Computed values

Calculations on a neutral S vacancy (site 2 of 5) in a sheet of WMo2S5Te (27-atom cell) with DFT-r2SCAN (remark: doubtful) yield an electron affinity of 4.13 eV.
With MACE-MPA-0 (machine-learned potential), we obtain for LaTaN2O (P21/m) a bulk modulus of 115 GPa.
With MACE-MPA-0 (machine-learned potential), we obtain for Sc substituting for Ta in double perovskite Sr2AlTaO6 (Fm-3m) (1 in 4) a substitution energy of 3.24 eV.
Calculations on a neutral Se vacancy in Pb4S2SeTe (Pm) (32-atom cell) with rVV10 (remark: doubtful) yield a calculated widest gap near the Fermi level of 0.225 eV.
Calculations on a neutral Nb vacancy in NbV4In (F-43m) (24-atom cell, from the pure elements) with SCAN+rVV10 (remark: doubtful: it includes the strain energy of another functional's geometry) yield a formation energy of 3.41 eV.
With r²SCAN+SOC, we obtain for neutral Nb on the Mg site in Pt2NbMg (P4/mmm) (supercell of 32 atoms) a density of states within about 0.4 eV of the Fermi level of 0.522 states/eV per atom.
With PET-OMat-S (machine-learned potential), we obtain for ZnRhMg (I4/mmm) (remark: without LO-TO splitting) a highest zone-center phonon frequency of 250 cm-1.
With DFT-r2SCAN, we obtain for Se replacing S in CdMg3S4 (P-43m) (substituted fraction x = 1/16) a substitution energy of 0.37 eV.